| compound | system | functional | remark | Et − Ev (+3/+2), 4H-SiC [eV] |
|---|---|---|---|---|
| C vacancy with added 3 H near the interface of nitrided SiO2 on the polar faces of 4H-SiC | Si-face 4H-SiC(0001)/nitrided SiO2 interface 1, 3.8 Å on the 4H-SiC side | r²SCAN | one site in one model; a metastable level in HSE06; the same calculation in HSE06 missed its lab check | 0.69 |